First-principles data

[LDA] Sr2Br3I (No. 187): mean electronic dielectric constant ε∞ = 2.854, mean long-wavelength refractive index = 1.690, birefringence Δn (ne − no) = 0.164